Computed values

* TiO2 in the rutile structure with Ti partially replaced by Sc and Sb (1 and 1, respectively, in 16 formula units), lowest arrangement found, stress-free, space group Fmm2, the ideal rutile cell's axes a ≤ b: PBEsol on r2SCAN+rVV10 geometries (remark: not checked against measurements; its symmetry isn't settled) site-averaged aa component of the Ti Born effective charge tensor 6.14 e, mean titanium dynamical effective charge along the b axis 6.14 e, site-averaged BEC of Ti along c 7.40 e, site-averaged aa component of the Sb Born effective charge tensor 5.57 e, mean antimony dynamical effective charge along the b axis 5.57 e, site-averaged BEC of Sb along c 5.94 e
* 8-formula-unit SrTiO3 perovskite supercell with 4 Ca substituted for Sr and 4 Hf for Ti, one quasi-random cell, stress-free, space group P1, pseudocubic axes a ≤ b ≤ c: PBEsol on r2SCAN+rVV10 geometries (remark: not checked against measurements) site-averaged aa component of the Ti Born effective charge tensor 6.42 e, mean titanium dynamical effective charge along the b axis 6.01 e, site-averaged BEC of Ti along c 6.00 e, site-averaged aa component of the Hf Born effective charge tensor 6.00 e, mean hafnium dynamical effective charge along the b axis 6.01 e, site-averaged BEC of Hf along c 5.99 e
* anatase TiO2 supercell of 16 formula units with 1 Er and 1 Ta substituting for Ti, lowest arrangement found, stress-free, space group P1, the ideal anatase cell's axes a ≤ b: PBEsol on r2SCAN+rVV10 geometries (remark: not checked against measurements) site-averaged aa component of the Ti Born effective charge tensor 6.35 e, mean titanium dynamical effective charge along the b axis 6.35 e, site-averaged BEC of Ti along c 5.58 e, site-averaged aa component of the Ta Born effective charge tensor 7.62 e, mean tantalum dynamical effective charge along the b axis 8.20 e, site-averaged BEC of Ta along c 6.57 e